Computed values

formula  symmetry  case  functional  remark  result
Hf6Al2N  Fm-3m  neutral H interstitial (H_i), 36-atom host supercell, chemical potentials taken from the elemental phases  MACE-MPA-0 (machine-learned potential)  -  E_form -0.30 eV
Y4Zn3Sn  R-3m  -  DFT-r2SCAN  -  electronic DOS in a window of about ±0.2 eV centered on the Fermi energy 0.636 states/eV per atom
AgSnBi  F-43m  -  DFT-HSE06  doubtful: it includes the strain energy of another functional's geometry  formation enthalpy 0.09 eV per atom
Si8C7Ge  F-43m  neutral C vacancy (V_C) (site 2 of 2), 64-atom host supercell, chemical potentials taken from the elemental phases  DFT-r2SCAN  -  E_form 5.17 eV
Sc7NiBr12  R-3  neutral Sc vacancy (next to 5 Br and 1 Ni), 40-atom cell  DFT-HSE06  doubtful  calculated largest gap near EF 0.422 eV; calculated electronic gap between occupied and empty levels 0.422 eV
TiPtPdAu  I-4m2  -  EAM (force field)  -  elastic stiffness constant C44 58.62 GPa; Poisson's ratio (Voigt–Reuss–Hill average) 0.409; isotropic aggregate VP 3.930 km s⁻¹; transverse wave speed cT in a polycrystalline solid 1.543 km s⁻¹; elastic-constant Debye temperature TD 206.1 K
InSnBr3  R3c  -  PET-OMAD-S (machine-learned potential)  -  formation enthalpy -0.80 eV per atom
Ga6P2AsSb3  P1  neutral antisite As on the Ga sublattice (As_Ga) (site 5 of 6), 24-atom host supercell, chemical potentials taken from the elemental phases  r²SCAN+SOC  doubtful: it includes the strain energy of another functional's geometry  E_form 1.85 eV